Calculations on LiCu3O2 in R-3m with PBE+D3(BJ) yield a theoretical band gap of 1.3 eV. Calculations on GeZn2O3 in P3m1 with HSE06@PBE yield a theoretical band gap of 1.6 eV. Calculations on ordered Hf₀.₂₅Zr₀.₇₅O₂ in P4̄m2 with GW (G0W0 from PBE) yield a theoretical band gap of 5.7 eV. With DFT (PBEsol), we obtain for ordered Ba₀.₅Sr₀.₅TaO₃ in Amm2 a theoretical band gap of 0.0 eV. Calculations on ZrSnO₄ in Pnc2 (on the lattice of TiSnO4) with r2SCAN0 yield a theoretical band gap of 6.6 eV. Calculations on ordered Sn₀.₅Ge₀.₂₅Si₀.₂₅ in Pmm2 (-0.75% biaxial strain in the (100) plane) with rSCAN yield a theoretical band gap of 0.0 eV. With PBE0@PBE, we obtain for Si2N2O in Cmc21 (+2% biaxial strain in the (100) plane, other dimensions held) a theoretical band gap of 7.0 eV. As measured, InSb (sphalerite, F-43m) has a band gap of 0.18 eV (at Γ). Calculations on indium antimonide (InSb) in P4/mmm (started as P4/mmm) with hybrid DFT (HSE06) yield a theoretical band gap of 0.0 eV.